At the r2SCAN level, a Ga atom (bonded to 4 O; 3.71 Å from the defect) at an O vacancy (charge 0; the missing O was bonded to 1 In and 3 Zn; nearest metals In at 1.4 Å, Zn at 1.7 Å, Zn at 2.1 Å, Zn at 2.4 Å and Ga at 3.7 Å) in non-crystalline InGaZnO4 formed by cooling at 270 kelvin per picosecond (remark: not checked against measurements; a learned potential made the glass; with the core hole its sign may differ) shows an initial-state Ga 1s core-level binding energy shift relative to the Ga average in the defect-free film of 0.33 eV and a ΔEB(Ga 1s, initial state) with respect to the same site in the defect-free cell of 0.20 eV.